Calculated properties

r²SCAN-L predicts that In2AlN3 (I-4m2) (+1.5% biaxial strain in the (001) plane) has a strain energy of 3.393 meV atom⁻¹ and a mean in-plane normal stress in the tension-positive convention of 2.566 GPa.
HISS predicts that AsTe2 (C2/m) (+1.5% shear, axes [001] and [010]) has a strain energy of 0.154 meV atom⁻¹ and a shear stress σ_s of 0.127 GPa.
r²SCAN+D3(BJ) gives BiSrAsO6 (P312) (+1.2% equibiaxial strain in (0001)) a strain energy of 3.607 meV atom⁻¹ and a mean in-plane normal stress in the tension-positive convention of 3.392 GPa.
SevenNet-l3i5 (machine-learned potential) gives Cu2ScMg (Fm-3m) (+2% (111) biaxial strain, out-of-plane dimension fixed) a strain energy of 8.151 meV atom⁻¹ and a mean in-plane normal stress in the tension-positive convention of 3.860 GPa.
r²SCAN predicts that CuKCl2 (I-42d) (-1.5% equibiaxial strain in (001)) has a strain energy of 1.894 meV atom⁻¹ and a mean in-plane normal stress in the tension-positive convention of -0.832 GPa.
SevenNet-0 (machine-learned potential) predicts that MAX-phase V2CGe (+2.25% shear, axes [1-100] and [11-20]) has a strain energy of 0.686 meV atom⁻¹ and a shear stress σ_s of 0.820 GPa.
PBEsol gives ordered Hg0.2Cd0.8Se0.2Te0.8 (R3m) (+1.5% (0001) biaxial strain, out-of-plane dimension fixed) a strain energy of 4.445 meV atom⁻¹ and a mean in-plane normal stress in the tension-positive convention of 1.393 GPa.
PBEsol gives ordered MgS0.5Te0.5 (R3m) (+4.5% (0001) biaxial strain, out-of-plane dimension fixed) a strain energy of 31.84 meV atom⁻¹ and a mean in-plane normal stress in the tension-positive convention of 3.764 GPa.
PET-OMat-S (machine-learned potential) gives SnV2 (I4/mmm) (-1% equibiaxial strain in (100)) a strain energy of 2.251 meV atom⁻¹ and a mean in-plane normal stress in the tension-positive convention of -2.265 GPa.
MEAM (force field) predicts that Rh (P63/mmc) (+2% (0001) biaxial strain, out-of-plane dimension fixed) has a strain energy of 21.41 meV atom⁻¹ and a mean in-plane normal stress in the tension-positive convention of 11.81 GPa.
r²SCAN predicts that ZnO (+1% uniaxial strain parallel to [11-20]) has a strain energy of 0.433 meV atom⁻¹ and an applied uniaxial stress (σ > 0 for tension) of 1.178 GPa.
SevenNet-0 (machine-learned potential) predicts that TlIn2RbSe4 (P-6m2) (+1% equibiaxial strain in (10-10)) has a strain energy of 0.835 meV atom⁻¹ and a mean in-plane normal stress in the tension-positive convention of 0.449 GPa.
PET-OMat-S (machine-learned potential) gives InSb (+3% equibiaxial strain in (111)) a strain energy of 14.23 meV atom⁻¹ and a mean in-plane normal stress in the tension-positive convention of 2.083 GPa.
PET-OMAD-S (machine-learned potential) gives ordered Si0.5Ge0.25Sn0.25 (Cm) (-0.5% uniaxial strain parallel to [010]) a strain energy of 0.175 meV atom⁻¹ and an applied uniaxial stress (σ > 0 for tension) of -0.445 GPa.
SevenNet-l3i5+D3(BJ) (machine-learned potential) predicts that ZnCs4P2 (R-3m) (-1.6% equibiaxial strain in (0001)) has a strain energy of 1.734 meV atom⁻¹ and a mean in-plane normal stress in the tension-positive convention of -0.410 GPa.
GFN1-xTB (tight binding) predicts that TiPd7 (Fm-3m) (+3% biaxial strain in the (001) plane) has a strain energy of 9.458 meV atom⁻¹ and a mean in-plane normal stress in the tension-positive convention of 3.149 GPa.
PBEsol predicts that ordered In0.2Al0.8Sb (I-4m2) (-0.8% equibiaxial strain in (001)) has a strain energy of 0.929 meV atom⁻¹ and a mean in-plane normal stress in the tension-positive convention of -0.622 GPa.
PET-MAD-S 1.6+D3(BJ) (machine-learned potential) gives GaYF6 (Fm-3m) (-1% equibiaxial strain in (001)) a strain energy of 2.832 meV atom⁻¹ and a mean in-plane normal stress in the tension-positive convention of -2.775 GPa.
PBEsol predicts that Rb2BiSbO4 (C2) (-1.5% uniaxial strain along [100]) has a strain energy of 0.510 meV atom⁻¹ and an applied uniaxial stress (σ > 0 for tension) of -0.520 GPa.
PET-OMat-S (machine-learned potential) gives CoKO2 (P4/nmm) (-1% equibiaxial strain in (001)) (remark: not the ground state) a strain energy of 1.575 meV atom⁻¹ and a mean in-plane normal stress in the tension-positive convention of -1.737 GPa.
GFN1-xTB (tight binding) predicts that SnPb3Se4 (R-3m) (-3% (0001) biaxial strain, out-of-plane dimension fixed) has a strain energy of 30.16 meV atom⁻¹ and a mean in-plane normal stress in the tension-positive convention of -6.775 GPa.
PBEsol gives ordered Ge0.5SiSn0.5PbC2 (P1) (+1% uniaxial strain parallel to [001]) a strain energy of 0.998 meV atom⁻¹ and an applied uniaxial stress (σ > 0 for tension) of 1.994 GPa.
PET-MAD-S 1.6 (machine-learned potential) predicts that ilmenite SnCdO3 (R-3) (+1.2% equibiaxial strain in (10-10)) has a strain energy of 2.460 meV atom⁻¹ and a mean in-plane normal stress in the tension-positive convention of 2.500 GPa.
PBEsol predicts that ordered Sc0.5Al0.5N (P3m1) (-0.75% uniaxial strain parallel to [11-20]) has a strain energy of 0.383 meV atom⁻¹ and an applied uniaxial stress (σ > 0 for tension) of -1.287 GPa.